DFT results

1. Se4Sn5Te in C2/m, monoclinic: r2SCAN+SOC (remark: The undoped crystal's own electrons and holes change the coefficient by 10 μV/K or more up to 10¹⁸ per cm³ at 300 K, up to 10¹⁹ at 600 K and up to 10²⁰ at 900 K, and the second set's often at heavier doping and lower temperature too. Those values, of which some even have their sign reversed, hang on the gap, and on giving electrons and holes the same relaxation time. r2SCAN usually makes a gap too narrow. HSE06 gives these bands a gap of 0.14 eV) S (undoped, 900 K) 0 μV K⁻¹
2. ThCo2Si2 in I4/mmm: r2SCAN+SOC μ_orb of Si (spins ∥ c) -0.001 μ_B, m_orb(Th) for M ∥ a -0.013 μ_B, m_orb(Si) for M ∥ a -0.002 μ_B
3. Bi2(SeO3)2(SeO4) in C2/c, neutral Se vacancy, site 8f at 0.13 0.43 0.47, Se-rich: r2SCAN defect formation energy without geometry optimisation 8.66 eV, change in net magnetic moment 2 μ_B
4. Pm-3m Sr3BiN(110) on Imma MgB7(011): r2SCAN+rVV10 with HSE06 band edges (remark: this method missed its lab check) valence band discontinuity ΔEv (positive if higher in Sr3BiN) 0.94 eV